Simulation summary

Calculations on the band of the symmetric N-H stretch of NH2 bonded to Hf and Si (one mode per cell) at the reacting site after the step N-H* + HfCl4 → N-HfCl3* + HCl on (101) facet of SiO2 (α-cristobalite) terminated by NH2 at an areal density of 4.9 nm⁻² (cell area 1.6 nm²) with DFT (PBEsol) (remark: not checked against measurements; one of several forms of this termination; the product may have lower forms) yield an infrared band strength per cell for out-of-plane polarisation of 0.6 km/mol.

Calculations on the band of the Ge-Si stretch of SiH2 bonded to Cl and Ge (one mode per cell) at the reacting site after the step SiH2Cl2(g) → SiH2Cl* + Cl* (at neighbouring atoms of two dimers in one row (bare Ge and bare Ge)) on (001) face of silicon (2×1 structure, rest of the surface covered with H) (cell area 2.4 nm²) with DFT (PBEsol) (remark: not checked against measurements; the product may have lower forms) yield an infrared band strength per cell for out-of-plane polarisation of 0.0 km/mol.